[PBE] LiBC5(010) [Amm2, orthorhombic], 7.6 Å thin film: electron affinity = 4.6 eV
[TPSS] ordered MgSn0.5Si0.5N2(100) [I-4, tetragonal], 11.8 Å thin film: electron affinity = 5.0 eV
[LDA] cobaltous chloride [P-3m1, trigonal], nanosheet, N = 3 layers: largest spin moment on one atom = 2.403 μB
[WC] Sr2TiSnO6 [P4/mmm, tetragonal]: calculated band gap = 2.9 eV